{"formula": "*CH3NCH → *CH2NCH + *H on the Al/Ir-terminated IrAl(110) facet", "xc": "rev-vdW-DF2", "remark": "this method missed its lab check", "barrier height from the adsorbed reactant to the transition state [eV]": 1.09}
{"formula": "CHCO* → CH* + CO* on W(110)", "xc": "optB88-vdW//rev-vdW-DF2", "remark": "the same calculation in rev-vdW-DF2 missed its lab check", "barrier height from the adsorbed reactant to the transition state [eV]": 0.79}
{"formula": "decomposition PtF3* → PtF2* + F* over Si-terminated PtSi(011), indexed with b < a < c", "xc": "optB88-vdW//rev-vdW-DF2", "remark": "the same calculation in rev-vdW-DF2 missed its lab check", "barrier height from the adsorbed reactant to the transition state [eV]": 0.00}
{"formula": "the reaction CH3C(CH)O* → CH3CCH* + O* on Ni/Si-terminated NiSi(111)", "xc": "RPBE//rev-vdW-DF2", "barrier height from the adsorbed reactant to the transition state [eV]": 1.28}
{"formula": "reaction chd* → cyclo[CH2CHCHCHCHCH]* + H* on Mo/N-terminated β-Mo2N(001)", "case": "chd: 1,3-cyclohexadiene", "xc": "RPBE//rev-vdW-DF2", "barrier height from the adsorbed reactant to the transition state [eV]": 0.76, "apparent activation barrier, referenced to the gas-phase reactant [eV]": -0.29}
{"formula": "the reaction SiF4* → SiF3* + F* on Mo(111)", "xc": "rev-vdW-DF2", "remark": "this method missed its lab check; DFT didn't follow the whole path", "barrier height from the adsorbed reactant to the transition state [eV]": 0.09, "apparent activation barrier, referenced to the gas-phase reactant [eV]": -0.23}
{"formula": "the reaction BH2OC(CH3)(CHC(CH3)(O))* → BHOC(CH3)(CHC(CH3)(O))* + H* on Rh(211)", "xc": "rev-vdW-DF2", "remark": "this method missed its lab check", "barrier height from the adsorbed reactant to the transition state [eV]": 0.28, "apparent activation barrier, referenced to the gas-phase reactant [eV]": -2.31}
{"formula": "CH3CH* → CH3C* + H* on the Si-terminated TaSi2(10-12) surface", "xc": "r2SCAN+rVV10//rev-vdW-DF2", "remark": "the same calculation in rev-vdW-DF2 missed its lab check", "barrier height from the adsorbed reactant to the transition state [eV]": 0.47}